DFT results

HgSnCO (space group R3m), under +5.4% shear between [11̄00] and [0001]; PBE+D3; calculated bandgap energy: 0.00 eV
half-Heusler HfPtGe (space group F-43m); PBE (remark: doubtful); static dielectric constant ε_0: 21.1
SrPbNd₄O₈ (space group Amm2), +3% equibiaxial strain in (010); PBE; highest spin moment of any atom: 2.897 Bohr magnetons; average in-plane stress (σ_xx + σ_yy)/2 (tensile > 0): 4.931 GPa
In₆PNAs₂Sb₂ (space group Cm); HSE06; calculated bandgap energy: 0.00 eV
rutile TiO2 (space group P42/mnm), +1% uniaxial strain along [100]; PBEsol; E(ε) − E(0): 0.368 meV/atom; tension-positive uniaxial stress: 1.334 GPa
In2AlSbAs2 (space group P3m1), -0.8% biaxial strain in the (0001) plane; PBEsol; ε_⊥ (normal to the (0001) plane): 0.487 %
Ag₂TaNbO₆ (space group R3̄); rSCAN (remark: doubtful: it includes the strain energy of another functional's geometry); enthalpy of formation: -2.16 eV atom⁻¹
CsRbGe₂Cl₆ (space group P4/mmm); PBE; calculated smallest valence-to-conduction band gap at the same k-point: 0.671 eV
Cd3ZnS4 (space group P-43m), at 6 GPa; PBEsol0; calculated bandgap energy: 3.05 eV
Fe4Pt (space group I4/mmm); PET-OMat-S (machine-learned potential); atomic volume: 12.7 Å³/atom
CaAu₅ (space group F4̄3m), -2% equibiaxial strain in (111); PBEsol; atomic volume: 18.8 Å³/atom
MgCdSn₂O₆ (space group Cm), under uniaxial strain of -2% in the [100] direction; r2SCAN; calculated bandgap energy: 1.77 eV
MnSiSb2 (space group P3m1), +1.5% biaxial strain in the (0001) plane; PBEsol; average DOS within approximately ±0.2 eV of the Fermi level: 0.472 states/eV per atom; Fermi velocity averaged over the Fermi surface: 4.271 10⁵ m/s; DOS spin polarization near E_F: -33.96 %; highest spin moment of any atom: 3.353 Bohr magnetons
AgLiClBr (space group P3m1); r2SCAN; calculated bandgap energy: 2.53 eV
TiSSe, two-dimensional (2D) nanosheet, in the SnSSe lattice; PBEsol; ionization potential: 6.05 eV
Sr3CaMn2O8 (space group P4mm); PBE+U; enthalpy of formation: -2.71 eV atom⁻¹
AgCuGa₂Se₄ (space group I4̄), +1% equibiaxial strain in (001); PBEsol; ε_⊥ (normal to the (001) plane): -1.368 %
Si₃C (space group P3m1), at 6 gigapascals; PBE; calculated bandgap energy: 0.00 eV
MgZn₃O₄ (space group Cm), ordered P3m1 structure; rigid-ion Morse (force field); atomic volume: 11.7 Å³/atom
Nb₂CoCuSn₂ (space group P3m1), under uniaxial strain of +4.5% in the [11̄00] direction; PBEsol; atomic volume: 16.2 Å³/atom
SiSn (space group Fm3̄m); PET-OMat-S (machine-learned potential); energy relative to the Amm2 phase: 18.64 meV/atom
Mg2HgZn2O5 (space group R3m); PBE (remark: doubtful: the gap is so narrow that the bands may be crossed or inverted); calculated bandgap energy: 0.11 eV
Cu3Au-type Pt₃Ni; rSCAN (remark: doubtful); Fermi velocity averaged over the Fermi surface: 3.279 10⁵ m/s
SnMoSe₄ (space group P3̄m1), at 3 gigapascals; LDA; average DOS within approximately ±0.4 eV of the Fermi level: 0.297 states/eV per atom